Calculated properties

bixbyite indium(III) oxide (space group Ia3̄), vanadium-for-In substitution, charge 0, spin 1, on the In site with 6 O at a mean 2.19 Å, about C2 symmetry, nucleus: In with 6 O at 2.12 to 2.25 Å, 3.35 Å from the atom with the most spin, mean of 2 alike / DD-PBE0 on HSE06 geometries / NQCC of ¹¹⁵In: -107 MHz / ∫(ρ↑ − ρ↓) dV over the atom's Voronoi cell: 0.003 electrons